Computed values

DFT-r2SCAN gives Zn$_{2}$MoO$_{5}$ (C2) a modulus of rigidity of 43 GPa and a Young's modulus of 117 GPa.

DFT-HSE06 gives Ga$_{6}$AlAs$_{7}$ (R3m) a theoretical minimum direct band gap of 1.46 eV.

DFT-r2SCAN predicts that Sr$_{2}$TiGeO$_{6}$ (Fm$\bar{3}$m) has a magnetization M of 0.00 μ_B/atom.

DFT-r2SCAN predicts that the (010) surface of Cr2Mn3H5 (C2/m) has a surface energy of 1.39 J/m^2.

r²SCAN+rVV10 predicts that MgSc2ZrSe6 (C2) (no spin) has a ρ$_{calc}$ of 4.72 g/cm3 and a cohesive energy per atom of 4.94 eV/atom.

r²SCAN+U gives LiMnF4 (C2/m) (remark: the crystal is unstable) an energy cost of F$_{2}$ loss of 4.75 eV per molecule.

DFT-r2SCAN gives TaVWCrAgAl (P4mm) an atomic volume of 15.7 A^3/atom.

r²SCAN+rVV10 predicts that LaTiVO6 (P-1) has a ρ$_{calc}$ of 4.85 g/cm3, an energy relative to competing phases of 38 meV atom⁻¹ and a cohesive energy per atom of 6.76 eV/atom.

r²SCAN+U predicts that rhombohedral MoBO3 (R-3c) has a modulus of rigidity of 81 GPa and a Young's modulus of 214 GPa.

r²SCAN+U gives AgCo$_{2}$O$_{4}$ (C2/m) a ρ$_{calc}$ of 6.85 g/cm3, an energy relative to competing phases of 43 meV atom⁻¹ and a density of states at the Fermi level of 0.32 per eV per atom.

DFT-r2SCAN gives CdTeO$_{2}$F$_{2}$ (Cmcm) a ρ$_{calc}$ of 5.55 g/cm3, an energy relative to competing phases of 54 meV atom⁻¹ and a cohesive energy per atom of 3.52 eV/atom.

r²SCAN+rVV10 predicts that chalcopyrite AgInS$_{2}$ (I$\bar{4}$2d) has a formation energy per atom of -0.55 eV/atom.